[HSE06] Sr2In6Cd (P-3m1): enthalpy of formation = -0.36 eV/atom